Simulation summary

PBE+D3(BJ) run on AlB3N4 (Imm2), P = 1 GPa finished: m_e* = 0.76 mₑ
PBE+D3(BJ) run on demicheleite-(Br) (BiSBr) (Pnma), +3% biaxial strain in the (100) plane finished: m_e* = 0.41 mₑ